the gas-phase dissociative ionization e⁻ + SiMe3(OMe) → SiMe2(OMe) + CH3⁺ + 2 e⁻
functional: B2GP-PLYP-D3(BJ)//ωB97X-D3(BJ)
remark: not checked against measurements
thermodynamic threshold energy at 0 K: 13.66 eV

Al(CH3CH(CH3)O) adsorbed on Al-terminated Al3Ti(110)
functional: rev-vdW-DF2
nearest surface Ti distance from adsorbate Al: 2.54 Å
shortest Al_ads–Al_surf distance: 2.89 Å
carbon–carbon bond length in the adsorbate: 1.52 Å
Al–O bond length in the adsorbate: 1.70 Å
C–O bond length in the adsorbate: 1.42 Å

an isolated pair of neutral N and Mn atoms, lowest electronic state found, relative to the separate atoms
functional: scalar-relativistic MP2
remark: not checked against measurements
E_int at R = 0.4 Å: 733.1 eV
E_int at R = 0.45 Å: 532.6 eV
E_int at R = 0.5 Å: 385.9 eV
E_int at R = 0.6 Å: 200.7 eV
E_int at R = 0.7 Å: 104.0 eV
E_int at R = 0.8 Å: 55.26 eV

RhCl* on O-precovered Rh(111), 7.9 O nm⁻², 1.01 nm² surface supercell
functional: rev-vdW-DF2
remark: this method missed its lab check on clean surfaces; the layer rearranges into a higher form than its reference, and a lower one may exist; the search may have missed a lower arrangement of the layer
formation energy with Rh(s), HCl(g) and H₂(g) as reference states: 0.98 eV
ΔE_ads relative to the clean surface (positive = weaker adsorption): 0.74 eV

1,3-dimethylimidazol-2-ylidene adsorbed on bare Ru(0001), coverage 0.99 × 10¹⁴ cm⁻², molecular state
functional: vdW-DF2
remark: the same calculation in r2SCAN+rVV10 missed its lab check
E_ad (negative values indicate attraction to the surface): -1.09 eV

atomic H adsorbed on GaN(0001), with three F for every four top Ga atoms, surface concentration 0.95E14 cm-2
functional: r2SCAN+rVV10
remark: distant slab atoms move, so it may depend on the cell's size; the slab has an unscreened polarization field; a bond of the surface opens
surface preparation energy (distortion to the adsorption geometry): 1.90 eV
interaction energy (E_int) of the distorted fragments, adsorbate and surface: -3.64 eV
non-local van der Waals contribution to the adsorption energy: -0.03 eV
change in zero-point vibrational energy on adsorption: 0.32 eV
highest-frequency harmonic mode of the adsorbate: 3231 cm⁻¹

gas-phase reaction Ru(CO)4(NH3) → Ru(CO)4 + NH3
functional: PBE0-D3(BJ)
remark: this method missed its lab check
bond strength as the dissociation enthalpy at T = 298 K: 93.0 kJ mol⁻¹
ΔrS(298 K, 1 bar): 150 J/(mol K)

α-quartz silicon dioxide, substitutional N on the O site, M_tot = 2 μ_B at q = +1, M_tot = 1 μ_B at q = 0
functional: DD-r2SCAN
remark: such values missed their lab check
lattice relaxation energy in charge state +1, starting from the relaxed structure of charge state 0: 1.60 eV
S (q = +1, from the q = 0 geometry): 31
ħΩ (charge +1, +1/0 configuration coordinate): 45 meV
lattice relaxation energy in charge state 0, starting from the relaxed structure of charge state +1: 1.74 eV
S (q = 0, from the q = +1 geometry): 31
ħΩ (charge 0, +1/0 configuration coordinate): 50 meV

amorphous Al2O3 with 7.2 OH per nm², reaction Mo(MeCp)(CO)2(NO) → Mo(MeCp)(CO)(NO)* + CO (Mo(MeCp)(CO)2(NO) = dicarbonyl(methylcyclopentadienyl)(nitrosyl)molybdenum) at a full inhibitor layer of aniline (bound by aniline + OH* → C6H6N* + H2O; 4.5 per nm²), 1.11 nm² cell, gas at 10 Pa
functional: transition-state theory on r2SCAN+rVV10
remark: not checked against measurements; a structure isn't fully relaxed; a surface atom is drawn up, over an unknown barrier; from a constrained structure, not a true saddle; one patch of a glass that a learned potential made; the final products' energy is unknown; the slab has a lower form; with estimated vibrations
lg(r_net / s⁻¹) per site, competing pathways excluded, T = 150 °C: -70.3
lg(r_net / s⁻¹) per site, competing pathways excluded, T = 250 °C: -57.4
lg(r_net / s⁻¹) per site, competing pathways excluded, T = 350 °C: -48.6

aqueous cleavage of the Ga-O bond of Ga(OH)2(H2O)-OIn(OH)2(H2O) (a cluster model of an oxide of In, Ga, Zn or Sn, such as IGZO or ITO) by F⁻, 3 additional explicit water molecules, 1 M etchant, pathway in which the metal first binds the incoming group
functional: ωB97M-V/C-PCM//B3LYP-D4
remark: this method missed its lab check; the change with temperature is unreliable; the metal has fewer neighbors than in many solids, so may react far more easily than its film; the metal may hold too few waters; ωB97M-V's barriers on metals are below measured ones; forms with a further bridge, which can be much lower, were left out
base-10 logarithm of the per-bond Eyring rate in s⁻¹ at 80 °C and an etchant concentration of 1 mol L⁻¹: 8.8

5-fold site on the GaF₃(011̄2) surface, reaction Ga* + F* + C2H6(g) → Ga(C2H5)* + HF(g) at a top Ga atom (originally bonded to 5 F), surface unit cell of 2.01 nm²
functional: rev-vdW-DF2//r2SCAN+rVV10
remark: not checked against measurements; a state may be metastable
reaction energy of the ligand's uptake: 1.28 eV

polar orthorhombic (Pca21) ZrO2 with Se on 1.56% of the anion sites, stress-free Zr₃₂O₆₃Se cell, monodomain, 1 = long axis, 3 = polarization direction with fluorite as the nonpolar reference
functional: LDA
remark: not checked against measurements
stiffness coefficient C11: 388 GPa
stiffness coefficient C22: 373 GPa
stiffness coefficient C33: 353 GPa
stiffness coefficient C23: 131 GPa
stiffness coefficient C13: 122 GPa
stiffness coefficient C12: 168 GPa

monoclinic hafnia, substitutional Li on the Hf site, charge -2, spin 1/2, about C1 symmetry, nucleus: O with 3 Hf at 2.04 to 2.18 Å, 2.73 Å from the atom with the most spin
functional: HSE06
remark: this charge is never the stable one
¹⁷O A-tensor eigenvalue of smallest magnitude: -2.51 MHz
¹⁷O HFC principal value A_ii (second largest in magnitude): -2.86 MHz
¹⁷O principal hyperfine coupling constant (largest in magnitude): -22.9 MHz
A_iso^core(¹⁷O): 5.50 MHz

gaseous S(O)H2⁺, doublet, cation of: dihydridooxosulfur
functional: ωB97X-D3(BJ)
distance between S and O: 1.489 Å
centre-to-ligand S–H distance: 1.363 Å
H–S–H angle: 102 deg
hydrogen–sulfur–oxygen angle: 109 deg

amorphous In-Ga-Zn oxide (In:Ga:Zn = 1:2:1), O atom (bonded to 3 In and 1 Ga; 3.45 Å from the defect) at interstitial H (charge +1; as a hydroxyl; nearest metals Zn at 2.4 Å, Ga at 2.4 Å, In at 2.4 Å, Ga at 2.8 Å and In at 2.8 Å)
functional: HSE06 on r2SCAN geometries
remark: such values missed their lab check; a learned potential made the glass
electric quadrupole coupling constant C_Q of the O-17 nucleus: 1.37 MHz

pseudomorphic Pt overlayer on Ir(111) at 1 ML coverage
functional: PBEsol
remark: the added element's arrangement is assumed
vacuum work function: 5.60 eV

3C polytype of SiC (F-43m) in which nitrogen substitutes for 1.56% of the carbon atoms (7.6×10²⁰ dopants per cm³), neutral dopants arranged periodically, fixed undoped r2SCAN cell, without spin-orbit interaction
functional: HSE06 on r2SCAN geometries
remark: this method missed its lab check
computed energy gap change of the dopant-free host with an equal number of excess electrons in a homogeneous neutralizing background: -0.034 eV
electron optical mass in the jellium-doped pure host at equal carrier density: 0.332 m_0
unscreened ħω_p (undoped host, same electron count, jellium background): 1.77 eV

the gas-phase reaction Bi(NMe2)3 → Bi(NMe2)2 + NMe2
functional: PBE0-D3(BJ)
Bi-L bond length in the reactant (L = leaving ligand, bound through N): 2.137 Å
cumulative Wiberg-Mayer bond order of the leaving ligand to the remaining fragment: 0.81
relaxed force constant of the cleaved bond, before cleavage: 213 N/m
Bader fragment charge of the leaving ligand before dissociation: -0.47 e
vertical electronic dissociation energy (unrelaxed fragments): 218 kJ mol⁻¹

gas-phase reaction HfI(OMe)3 → Hf(OMe)3 + I
functional: a collision-limit estimate on r2SCAN-D4//PBE0-D3(BJ)
remark: not checked against measurements
log10(k∞,max/s⁻¹) at 200 °C: -21.8
log10(k∞,max/s⁻¹) at 300 °C: -14.7
log10(k∞,max/s⁻¹) at 400 °C: -9.7

an extra Ru atom in silicon-rich hydrogenated amorphous silicon nitride (SiN:H) with 13% H, charge +1, Fermi level at mid-gap, mean over cells' lowest sites
functional: DD-PBE0 on r2SCAN geometries
remark: not checked against measurements; the glass is a bond-switching model
E_sol vs. isolated Ru atom: -4.08 eV

tetragonal P42/nmc HfO₂ with Gd substituting 6.25% of the cation sites and charge-compensating vacancies on 1.56% of the O sites, epitaxially strained to the (001) plane of the polar phase at +1% biaxial strain, in its own lowest-energy orientation, single Hf₃₀Gd₂O₆₃ SQS
functional: r2SCAN+rVV10
remark: the tetragonal cell is distorted, and is tetragonal only on average
effective coordination number (ECN) of Gd: 6.9
mean interatomic distance from Gd to its bonded neighbors: 2.303 Å
effective coordination number (ECN) of Hf: 6.4
mean interatomic distance from Hf to its bonded neighbors: 2.109 Å
effective coordination number (ECN) of O: 3.3
mean interatomic distance from O to its bonded neighbors: 2.117 Å

SrNi2P4 (Fddd), r2SCAN structure, axes a < b < c
functional: HSE06
ballistic conductance per unit area across the (111) plane: 0.270 ×10¹⁵ S/m²

AlCl(ads) on Al₃Sc(111) with Al/Sc termination
functional: optB88-vdW//rev-vdW-DF2
remark: the same calculation in rev-vdW-DF2 missed its lab check
adsorption energy, with more negative values meaning stronger binding: -1.95 eV
formation energy with Al(s), HCl(g) and H₂(g) as reference states: -1.75 eV

the gas-phase dissociative ionization e⁻ + Si(O)H2 → Si(O)H⁺ (rearranged) + H + 2 e⁻
functional: CCSD(T)//ωB97X-D3(BJ)
remark: not checked against measurements
thermodynamic threshold energy at 0 K: 9.80 eV

isolated neutral B–Ta atom pair, pair energy minus the sum of the isolated-atom energies, lowest state found
functional: scalar-relativistic r2SCAN
remark: not checked against measurements; lacks spin-orbit coupling, which matters here
E_int at R = 0.7 Å: 185.5 eV
E_int at R = 0.8 Å: 109.2 eV
E_int at R = 0.9 Å: 64.62 eV
E_int at R = 1 Å: 38.49 eV
E_int at R = 1.1 Å: 22.68 eV
E_int at R = 1.2 Å: 12.94 eV

Cu₂O(100) with 5.6 bridging OH/nm² (model of native copper oxide), (benzene)(1,3-cyclohexadiene)ruthenium adsorbed, 1.43 nm² surface unit cell
functional: optB88-vdW//r2SCAN+rVV10
remark: not checked against measurements
non-dissociative adsorption energy (negative if bound): -0.97 eV

CH3CHC adsorbed on N-terminated ε-TaN(10-11)
functional: rev-vdW-DF2
net Bader charge of the adsorbate: -1.07 e
Δφ on adsorption at 1.12 nm² per adsorbate: -0.10 eV
harmonic ν_max of the adsorbate: 3006 cm⁻¹

CH₃I on Ni(111)
functional: rev-vdW-DF2
remark: this method missed its lab check on binding energies
ΔG of adsorption at 200 °C and a pressure of 10 Pa, harmonic adsorbate model: 0.13 eV
ΔG of adsorption at 300 °C and a pressure of 10 Pa, harmonic adsorbate model: 0.35 eV
ΔG of adsorption at 400 °C and a pressure of 10 Pa, harmonic adsorbate model: 0.56 eV

substitutional B at the Mo site 0.1 Å below the Mo/Si-terminated (110) surface of tetragonal MoSi₂, boron relaxes away from the ideal site
functional: rev-vdW-DF2
remark: this method missed its lab check on pure metals
substitution energy of B for Mo (B referenced to gas-phase BH₃ minus 3/2 H₂, Mo to solid Mo): 1.27 eV

cleavage of the Ga–P bond by aqueous OH⁻ in the GaCl₂(H₂O)-PH₂ cluster model of GaP, 3 further explicit waters, etchant at 1 mol/L, an alternative to the lowest path found, hydrolysis
functional: PBE0-D3(BJ)/SMD//B3LYP-D4
remark: this method missed its lab check; the metal has fewer neighbors than in many solids, so may react far more easily than its film; the metal may hold too few waters; ωB97M-V's barriers on metals are below measured ones
Gibbs energy of activation at 25 °C taken as the largest increase from the reactants or any preceding minimum: 101.1 kJ mol⁻¹

ferroelectric Pca2_1 Hf₀.₅Zr₀.₅O₂(001) film sandwiched between W(110) electrodes under short-circuit conditions, 8 cation planes thick, ordered alloy, bcc W strained to fit the film, abrupt single-domain model, polarization counted from cubic fluorite, with 1/2 O added and 1/2 H added for each outermost cation at its top interface, at the top electrode
functional: TASK on r2SCAN+rVV10 geometries
remark: the same calculation in r2SCAN+rVV10 missed its lab check; includes any change in the interface's bonding
change in electron barrier height on polarisation reversal (pointing away from the electrode minus towards it): 0.09 eV

bare Al(111) slab, C atom (bonded to 2 C and O) of intact adsorbed acetylacetone (enol), areal coverage of 0.91 per square nanometer
functional: r2SCAN on r2SCAN+rVV10 geometries
ground-state q_Bader(C): 0.40 e
q_Bader(C) with the core hole (hole charge included): -0.65 e
Bader electrons gained by the adsorbate upon core-hole creation (overestimates the charge transfer): 0.59